| Crystal | Case | Theory | Remark | Maximum displacement of the host atoms [Å] | Elastic strain energy stored in the host lattice [eV] |
|---|---|---|---|---|---|
| the transition state for diffusion of B into the Al-terminated γ-TiAl(110) surface | indices of the four-atom cell, 1.5 B atoms/nm², between its most stable site up to 2.15 Å deep and that 2.15 to 5 Å deep | rev-vdW-DF2 | a whole plane shifted sideways, so it may depend on the slab's size | 0.70 | 1.86 |
| S absorbed interstitially just under the Sc-terminated ScSi(010) surface | axes c < a < b, 1.7 S atoms/nm², most stable site 2.15 to 4.3 Å deep | rev-vdW-DF2 | metastable, as a structure with a displaced host atom lies over 1 eV lower | 0.27 | 1.05 |